Computed values

With SevenNet-l3i5 (machine-learned potential), we obtain for Hf2NbAg [P4/mmm] (remark: doubtful: it relaxed to a cell whose proportions differ from the given one's by over 8%) an elastic stiffness coefficient c44 of 48.67 GPa and a Hill-averaged Poisson ratio of 0.419.
With SevenNet-0 (machine-learned potential), we obtain for tetragonal LaO4Sb [#88] an elastic stiffness coefficient c44 of 27.21 GPa, a highest zone-center phonon frequency of the computed cell of 689.9 cm-1, a Hill-averaged Poisson ratio of 0.373, a longitudinal sound velocity v_l (polycrystalline) of 5.029 km s⁻¹, a transverse sound velocity v_t of the polycrystalline aggregate of 2.265 km s⁻¹ and a Θ_D (elastic) of 310.1 K.
With PET-OMat-S (machine-learned potential), we obtain for YPtNi [P-62m] an elastic stiffness coefficient c44 of 50.79 GPa, a Hill-averaged Poisson ratio of 0.347, a longitudinal sound velocity v_l (polycrystalline) of 4.166 km s⁻¹, a transverse sound velocity v_t of the polycrystalline aggregate of 2.014 km s⁻¹ and a Θ_D (elastic) of 258.6 K.
With MACE-MPA-0 (machine-learned potential), we obtain for tetragonal Al2BaMg6 [#123] an elastic stiffness coefficient c44 of 32.66 GPa and a Hill-averaged Poisson ratio of 0.297.
With MACE-MPA-0 (machine-learned potential), we obtain for tetragonal LaRhScSi2 [#119] an elastic stiffness coefficient c44 of 57.41 GPa and a Hill-averaged Poisson ratio of 0.301.
With PET-OMAD-S (machine-learned potential), we obtain for V3Ru3Ga2 [R3m] an elastic stiffness coefficient c44 of 65.99 GPa, a Hill-averaged Poisson ratio of 0.346, a longitudinal sound velocity v_l (polycrystalline) of 5.894 km s⁻¹, a transverse sound velocity v_t of the polycrystalline aggregate of 2.861 km s⁻¹ and a Θ_D (elastic) of 405.0 K.
With PET-OMAD-S (machine-learned potential), we obtain for tetragonal ordered AgCl0.5Br0.5 [#122] an elastic stiffness coefficient c44 of 6.09 GPa and a Hill-averaged Poisson ratio of 0.450.
Calculations on tetragonal FeRu2Ti3 [#123] with SevenNet-0 (machine-learned potential) yield an elastic stiffness coefficient c44 of 29.90 GPa and a Hill-averaged Poisson ratio of 0.412.
With EAM (force field), we obtain for orthorhombic CoTi2W [#65] an elastic stiffness coefficient c44 of 99.76 GPa, a Hill-averaged Poisson ratio of 0.332, a longitudinal sound velocity v_l (polycrystalline) of 5.282 km s⁻¹, a transverse sound velocity v_t of the polycrystalline aggregate of 2.650 km s⁻¹ and a Θ_D (elastic) of 353.8 K.
Calculations on trigonal BaNiO2 [#152] with PET-OMat-S+D3(BJ) (machine-learned potential) yield an elastic stiffness coefficient c44 of 35.79 GPa, a highest zone-center phonon frequency of the computed cell of 609.5 cm-1, a Hill-averaged Poisson ratio of 0.402, a longitudinal sound velocity v_l (polycrystalline) of 4.387 km s⁻¹, a transverse sound velocity v_t of the polycrystalline aggregate of 1.773 km s⁻¹ and a Θ_D (elastic) of 232.7 K.
With EAM (force field), we obtain for tetragonal Fe2PdPt [#123] an elastic stiffness coefficient c44 of 87.13 GPa, a Hill-averaged Poisson ratio of 0.366, a longitudinal sound velocity v_l (polycrystalline) of 4.508 km s⁻¹, a transverse sound velocity v_t of the polycrystalline aggregate of 2.073 km s⁻¹ and a Θ_D (elastic) of 295.1 K.
Calculations on rhombohedral BaInPtZn [#160] with MACE-MPA-0 (machine-learned potential) yield an elastic stiffness coefficient c44 of 19.43 GPa, a Hill-averaged Poisson ratio of 0.327, a longitudinal sound velocity v_l (polycrystalline) of 3.165 km s⁻¹, a transverse sound velocity v_t of the polycrystalline aggregate of 1.606 km s⁻¹ and a Θ_D (elastic) of 178.3 K.